DFT results

Q: What does DFT-r2SCAN give for CoRu2Al3 (space group P-3m1)?
A: The enthalpy of mixing ΔH_mix from the Pm-3m end members RuAl and CoAl is -6.156 meV/atom.